Computed values

Within DFT (PBEsol), Ni4GeSi3 in Amm2 is found to have a volume per atom of 12 Å³/atom.

Within DFT-LDA, MgCdZn₂O₄ in Amm2 is found to have a volume per atom of 13 Å³/atom.

Within DFT (PBE), Al₃InP₂As₂ in Pm is found to have a volume per atom of 23 Å³/atom.

Within r²SCAN+D4, NaH₃SeO₅ in Cc is found to have a volume per atom of 11 Å³/atom.